When barium iron niobate (Ba2FeNbO6) (Fm-3m) is calculated with CHGNet 0.3.0 (machine-learned potential) (remark: not the ground state), the B0 is 130 GPa.
When Lu6Al2N (Fm-3m) is calculated with PET-OMAD-S (machine-learned potential), the B0 is 72 GPa.
We ran PBEsol on CaNi4Si2 (P42/mnm) and found that its B0 is 154 GPa.
When Ti3MoRh2 (P4/mmm) is calculated with SevenNet-0 (machine-learned potential), the B0 is 172 GPa.
When MgGa2Se2Te2 (C2) is calculated with PET-OMat-S+D3(BJ) (machine-learned potential), the B0 is 35 GPa.
When Sr2BaCa3N2Sb2 (Fmmm) is calculated with PBEsol, the B0 is 54 GPa.
When CaCdC4N4S4 (C2) is calculated with PBEsol, the B0 is 12 GPa.
When ScPtNiGa (P-6m2) is calculated with PBEsol, the B0 is 149 GPa.
We ran PBEsol on KGeTe3 (P-1) and found that its B0 is 16 GPa.
When Sc2IrCoGa4 (Amm2) is calculated with PBEsol, the B0 is 127 GPa.
We ran PBEsol on zinc-blende beryllium polonide and found that its B0 is 52 GPa.
We ran PET-OMAD-S (machine-learned potential) on HfZrTi2As2 (I4mm) and found that its B0 is 130 GPa.
When Sc4Ru2ZnGa (R-3m) is calculated with PET-MAD-S 1.6 (machine-learned potential), the B0 is 105 GPa.
When La2Co2BC3 (P1) is calculated with MACE-MPA-0 (machine-learned potential), the B0 is 155 GPa.
When Yb2NbAsO8 (I-4m2) is calculated with PBEsol, the B0 is 149 GPa.
When Ba2NiF6 (P-3m1) is calculated with PET-OMat-S (machine-learned potential), the B0 is 70 GPa.
We ran PET-OMat-S (machine-learned potential) on Ni4In3Bi3 (Pm) and found that its B0 is 69 GPa.
We ran MACE-MPA-0 (machine-learned potential) on InB4N4P (R3m) (remark: doubtful: it relaxed to a cell whose proportions differ from the given one's by over 8%) and found that its B0 is 189 GPa.
When Ga2STe2 (Cm) is calculated with PBEsol, the B0 is 27 GPa.
We ran PET-OMAD-S+D3(BJ) (machine-learned potential) on HfZr3S8 (Cm) and found that its B0 is 47 GPa.
We ran r²SCAN on Mg2Zn3S4O (C2) and found that its B0 is 80 GPa.
When Mg3Hf2ZrN6 (C2/m) is calculated with r²SCAN, the B0 is 199 GPa.
When InGaSSe (P2/m) is calculated with r²SCAN (remark: doubtful: it relaxed to a cell whose proportions differ from the given one's by over 8%), the B0 is 26 GPa.
When Nb4B7C (P-6m2) is calculated with HSE06, the B0 is 296 GPa.
We ran PBEsol on BaSrS2O8 (P-3m1) and found that its B0 is 52 GPa.
When CsKCd2P2 (P-3m1) is calculated with PET-MAD-S 1.6 (machine-learned potential), the B0 is 33 GPa.
When Fe3PtNi4 (Cmmm) is calculated with MACE-MPA-0 (machine-learned potential), the B0 is 196 GPa.
When Hg2InSe (C2/m) is calculated with PBEsol, the B0 is 13 GPa.
We ran MACE-MPA-0 (machine-learned potential) on La2Rh2Au (P2/m) and found that its B0 is 77 GPa.
When BaSr3Se3Te (Pmmm) is calculated with r²SCAN, the B0 is 40 GPa.
When Nb2Mo2O11 (R-3m) is calculated with MACE-MPA-0+D3(BJ) (machine-learned potential), the B0 is 52 GPa.
We ran PET-OMat-S (machine-learned potential) on Au4Ag4Sn (I4/mmm) and found that its B0 is 96 GPa.